clean TiN (100) facet, reaction [C4H10O3Si]H* + MoCl5 → [C4H10O3Si]MoCl4* + HCl at a full inhibitor layer of butyltrihydroxysilane (bound by Si(nBu)(OH)3 → SiC4H11O3* + ½ H2; 5.6 per nm²), less one molecule per cell,, 1.78 nm² supercell by r²SCAN+rVV10 → reacting H-Cl distance at the transition state 1.56 Å, reacting Mo-O distance at the transition state 2.12 Å, reacting O-H distance at the transition state 1.18 Å, reacting Mo-Cl distance at the transition state 3.35 Å
reaction MoOCl4(g) + 6 Si2Cl6(g) + H2(g) → MoSi2(s) + 10 SiCl4(g) + H2O(g) by optB88-vdW//rev-vdW-DF2 (remark: this method missed its lab check, putting depositions too far uphill) → electronic contribution to the reaction energy -3.32 eV, Δ_rG at 200 °C, p_i = 1 bar for every gas -4.73 eV, Δ_rG at 300 °C, p_i = 1 bar for every gas -5.01 eV, Δ_rG at 400 °C, p_i = 1 bar for every gas -5.27 eV
Ti5Si3 (pentatitanium trisilicide) in P63/mcm, no. 193, random substitution of silicon by titanium, c = 6.2/100 per lattice site, or 17% relative to Si sites only by PBEsol → ρ 4.51 g/cm³, relative volume difference from the pristine crystal with the same number of sites (uncertain by 0.5 percentage points or more) 1.9 %
HF2⁻ attack on cluster-modeled low-k organosilicate (Si(CH3)3-CH3) in water with Si-C bond rupture, direct mechanism with no adduct intermediate, 3 additional explicit waters, etchant concentration 1 mol/L by ωB97M-V/SMD//B3LYP-D4 (remark: this method missed its lab check) → electronic energy ΔE of the prereaction complex referenced to the free reactants -20.0 kJ/mol, electronic energy of the transition state relative to the separated reactants (Si-F forms, Si-C breaks and H transfer) 120.2 kJ/mol, electronic energy ΔE of the product complex referenced to the free reactants -111.9 kJ/mol
gas-phase dissociative electron attachment e⁻ + BCl2(OtBu) → BCl2 + OtBu⁻ by PBE0-D3(BJ)//ωB97X-D3(BJ) (remark: not checked against measurements) → thermochemical threshold E_th(0 K) 3.94 eV
the gas-phase ion-pair formation e⁻ + Zn(allyl)Me → Zn(allyl)⁺ + CH3⁻ + e⁻ by B2GP-PLYP-D3(BJ)//ωB97X-D3(BJ) (remark: not checked against measurements) → thermochemical threshold E_th(0 K) 9.89 eV
splitting of HCOOH* into co-products HCO* and OH* on the (211) face of iridium by r²SCAN+rVV10//rev-vdW-DF2 (remark: the same calculation in rev-vdW-DF2 missed its lab check) → activation barrier relative to the adsorbed reactant 0.46 eV, apparent activation barrier, referenced to the gas-phase reactant -0.89 eV
perovskite SrTiO3 with 2 Ga for Ti and 1 O vacancy in 4 formula units, lowest arrangement found, stress-free, space group Amm2, pseudocubic axes a ≤ b ≤ c, single domain at 0 K and fixed strain by r²SCAN+rVV10 with PBEsol's Born charges and ε∞ (remark: this method missed its lab check; omits the quantum motion that keeps real SrTiO3 non-polar) → mean zero-frequency dielectric permittivity ε(0) 47.7, static ε_r (E ∥ a) 34.7, b-axis static k value 84.0, zero-frequency relative permittivity for E ∥ c 24.5
Hf0.5Zr0.5O2, tetragonal, S.G. P42/nmc, cation sites 6.25% Lu and 6.25% Ta, σ = 0, single SQS configuration, Hf14Zr14Lu2Ta2O64 by HSE06 (remark: not checked against measurements; the tetragonal cell is distorted, and is tetragonal only on average) → theoretical VBM–CBM gap (counting any defect levels) 5.70 eV
porous organosilicate glass (SiCOH) with two methyl groups to three Si (modelled as Si27C18O45H54), reaction Si-O + NH3 → Si-NH2 + H-O of one molecule with one Si-O bond, at one 1.63 Å bond picked as typical, with the attacked Si bonded to 4 O, and the leaving O to 2 Si at an angle of 137° to the bond, with the molecule beside it, before it reacts by r²SCAN+rVV10 (remark: the glass is a bond-switching model) → partial charge of the attacked silicon from Bader analysis 3.27 e, AIM charge on the departing oxygen atom -1.65 e, Bader charge of the molecule-derived N -1.18 e, atoms-in-molecules (AIM) net charge of the transferred hydrogen 0.42 e
polar orthorhombic (Pca21) HfO2 with N on 9.38% of the anion sites and compensating vacancies on 4.69% of the O sites, fully relaxed Hf32O55N6 supercell by r²SCAN+rVV10 → mean BEC of Hf 5.13 e, mean BEC of O -2.64 e, mean BEC of N -3.18 e
CH2NH adsorbed on Mo(110) by detailed balance with unit sticking on r²SCAN+rVV10//rev-vdW-DF2 (remark: the same calculation in rev-vdW-DF2 missed its lab check on binding energies) → base-10 logarithm of the desorption rate constant in s⁻¹ at 200 °C -13.2, base-10 logarithm of the desorption rate constant in s⁻¹ at 300 °C -7.9, base-10 logarithm of the desorption rate constant in s⁻¹ at 400 °C -4.1
aqueous cleavage of the Hf-N bond of Hf(NH2)3-NHHf(NH2)3 (a cluster model of a nitrogen-rich nitride of Hf) by HCl, pathway with the new ligand coordinating to the metal first, 3 additional explicit waters, preformed etchant complex at 1 mol/L by ωB97M-V/SMD//B3LYP-D4 (remark: this method missed its lab check; no saddle was found, so a constrained structure stands in for it; includes the metal's uptake of water; the metal may hold too few waters; forms with a further bridge, which can be much lower, were left out) → ΔG_TS2 relative to the free reactants (Hf-N breaking, T = 25 °C) -395.9 kJ/mol
H_i near the interfaces of the HfO2/SiO2/Si(110) stack, 0.1 Å into the amorphous SiO2 from interface 3, the second interface of SiO2 with HfO2, bonded to 1 O at charge +1, bonded to 2 Hf at charge -1 by HSE06 (remark: one site in one model) → net spin magnetic moment in charge state 0 1 μB, intrinsic atomic orbital charge, H atom, q = 0 0.02 e, largest local magnetic moment by Hirshfeld analysis, on H, charge state 0 0.65 μB
antipolar orthorhombic (Pbca) ZrO2 with Ba on 6.25% of the cation sites and compensating vacancies on 3.12% of the O sites, stress-free, one quasi-random Zr30Ba2O62 cell by HSE06 on r²SCAN+rVV10 geometries (remark: not checked against measurements) → theoretical VBM–CBM gap (counting any defect levels) 5.32 eV
Al in place of one Si atom 4.4 Å below the Si-terminated C54-TiSi2(111) surface, axes a < b < c by rev-vdW-DF2 (remark: this method missed its lab check on pure metals; the clean surface is partly reconstructed) → substitutional energy of Al at the Si site (μ_Al and μ_Si from the pure solids) 0.31 eV
clean Si(001)-(2×1) surface, ε_xx = ε_yy = +3.0%, reaction Sn (second layer) + Si (top layer) → Sn (top layer) + Si (second layer) (direct exchange between the top two layers; the two bonded atoms swap places directly, with no adatom or vacancy to help), 2.51 nm² surface cell by r²SCAN+rVV10 → zero-point vibrational energy correction to the barrier height -0.03 eV, ZPE correction to the reaction energy 0.00 eV
otherwise H-covered Ge(001)-2×1, reaction PH3(g) → PH2* + H* (dissociative adsorption) at the two atoms of one dimer (bare Ge and bare Ge), 2.56 nm² cell by r²SCAN+rVV10 → length of the newly formed P-Ge bond in the product 2.34 Å, length of the newly formed H-Ge bond in the product 1.54 Å
elementary step SiBrCl* → SiCl* + Br* on the Si-terminated (210) surface of HfSi (cell with b < c < a) by r²SCAN+rVV10//rev-vdW-DF2 (remark: not checked against measurements) → reaction energy with each species adsorbed separately -0.25 eV
gas-phase reaction InMe2(dmp) + HF → InMeF(dmp) + CH4, dmp: 3-dimethylaminopropyl by ωB97M-V//PBE0-D3(BJ) (remark: not checked against measurements) → enthalpy change of the reaction at 298 K -127.6 kJ/mol, reaction Gibbs free energy at 298 K and 1 bar -126 kJ/mol, reaction Gibbs free energy at 500 K and 1 bar -125 kJ/mol, reaction Gibbs free energy at 700 K and 1 bar -123 kJ/mol
gaseous Mo(NtBu)(NMe2)2⁺, doublet, cation of: (tert-butylimido)bis(dimethylamido)molybdenum by ωB97X-D3(BJ) → shortest center-to-ligand Mo-N distance 1.677 Å, longest centre–ligand distance r_max(Mo–N) 1.909 Å, N-Mo-N bond angle (min.) 111 degrees, maximum N-Mo-N angle 137 degrees
P42/nmc tetragonal ZrO2, Sc on 6.25% of cation sites, compensating O vacancies on 1.56% of O sites, σ = 0, single SQS configuration, Zr30Sc2O63 by LDA (remark: the same calculation in r2SCAN+rVV10 missed its lab check) → mean static k value at fixed strain 37.8, minimum principal static dielectric constant (clamped, constant strain) 21.6, middle principal static relative permittivity at fixed strain 45.4, largest principal static dielectric constant at fixed strain 46.6
amorphous In-Zn oxide (In:Zn = 2:1), O atom (bonded to 4 In at 2.15 to 2.22 Å), defect-free, quenched sample 2 by r2SCAN (remark: such values missed their lab check; a learned potential made the glass; the sign means little, as η is near 1) → ¹⁷O quadrupolar coupling constant C_Q -1.94 MHz, electric-field-gradient (EFG) asymmetry η 0.97
gaseous ZnH(OMe), name: hydrido(methoxo)zinc by binary-encounter-Bethe (BEB) theory on Hartree-Fock orbitals with an ωB97M-V threshold (remark: not checked against measurements) → rate coefficient for ionization by electron impact (Maxwell–Boltzmann distribution, k_BT_e = 2 eV) 1.7e-16 m³/s, rate coefficient for ionization by electron impact (Maxwell–Boltzmann distribution, k_BT_e = 3 eV) 1.4e-15 m³/s, rate coefficient for ionization by electron impact (Maxwell–Boltzmann distribution, k_BT_e = 5 eV) 9.2e-15 m³/s, rate coefficient for ionization by electron impact (Maxwell–Boltzmann distribution, k_BT_e = 10 eV) 4.9e-14 m³/s
gas-phase reaction IrF6 + SiH4 → IrHF5 + SiH3F by PBE0-D3(BJ) (remark: not checked against measurements) → enthalpy change of the reaction at 298 K -124.4 kJ/mol, entropy of reaction, ΔS_rxn (T = 298 K, P = 1 bar) 43 J/(mol K)
SiOCH, modeled as methylated amorphous SiO2 with 2.8 Si-CH3 and 1.4 OH per nm², reaction OH* + EtOH → OEt* + H2O (EtOH = ethanol), 1.45 nm² supercell by HSE06-D3(BJ)//r²SCAN+rVV10 (remark: not checked against measurements; one patch of a glass that a learned potential made; the slab may have a lower form) → ΔE, separated reactants → adsorbed products -0.52 eV, reaction energy between isolated reactants and isolated products -0.20 eV, reaction energy for desorption of the gaseous product 0.31 eV
H/4H-SiC(0001) (one H on every first-layer Si), reaction Si-H* + aniline → Si-NHPh* + H2, 0.98 nm² surface unit cell, gas-phase pressure of 10 Pa by transition-state theory on r²SCAN+rVV10 (remark: this method missed its lab check on sticking probabilities; on the hexagonally stacked one of this polytype's two terraces) → activation energy for reaction out of the adsorbed state from the Arrhenius equation at 250 °C 1.94 eV, log10 of the prefactor of the reaction from the adsorbed state in s⁻¹ at 250 °C 11.3, lg(k/s⁻¹) for the reaction starting from the adsorbed state, 250 °C -7.4, log10 of the reverse rate constant in s⁻¹ at 250 °C -9.5, log10 of the probability of reaction per gas-surface collision at 250 °C -20.4
aqueous cleavage of the Si-N bond of Si(NH2)3-N(SiH3)2 (a cluster model of silicon nitride) by water (helped by NH4⁺), extra explicit waters: 3, etchant: 1 M, mechanism: associative by PBE0-D3(BJ)/SMD//B3LYP-D4 (remark: this method missed its lab check; in ωB97M-V/SMD it lies below a neighboring minimum, so is no barrier from that side) → ΔG(TS5) vs. separated reactants (H transfer, 25 °C) 17.2 kJ/mol
the gas-phase dissociative ionization e⁻ + InF3(NCMe) → InF3⁺ + MeCN + 2 e⁻, NCMe: acetonitrile by PBE0-D3(BJ)//ωB97X-D3(BJ) (remark: not checked against measurements) → thermochemical threshold E_th(0 K) 13.87 eV
clean GaN(10-10), reaction AlCH3(g) → AlCH3* (adsorption of a growth species), 1.32 nm² cell by RPBE//r²SCAN+rVV10 (remark: not checked against measurements) → energy of the adsorbed system relative to the separated surface and adsorbate -2.64 eV
gaseous SF4, name: sulfur tetrafluoride by PBE0-D3(BJ)//ωB97X-D3(BJ) (remark: not checked against measurements) → vertical ionization energy 12.59 eV, anion vertical electron detachment energy (VEDE) 4.15 eV
the aqueous cleavage of the Si-O bond of SiF3-OB(OH)3⁻ (a cluster model of borosilicate glass) by F⁻, 3 further explicit waters, etchant at 1 mol/L, associative path by PBE0-D3(BJ)/SMD//B3LYP-D4 (remark: this method missed its lab check; continuum solvation is poor at so high a charge) → G_rel of the 3rd intermediate (adduct, T = 25 °C, zero at isolated reactants) 7.7 kJ/mol, G_rel of the 4th TS (Si–O bond-breaking step, 25 °C, separated reactants as reference) 32.7 kJ/mol, ΔG of the product complex vs. separated reactants (25 °C) 1.5 kJ/mol